Computed values

Crystal	Theory	C-H bond length in the transition state (breaking bond) [angstrom]	abs(ν_imag) at the TS, rigid slab [cm-1]	q_Bader(ads) at the TS [e]	ZPE difference between transition state and initial state [eV]
C2H6* dissociation to C2H5* + H* at the (100) surface of iridium	rev-vdW-DF2	1.45	824	0.07	-0.10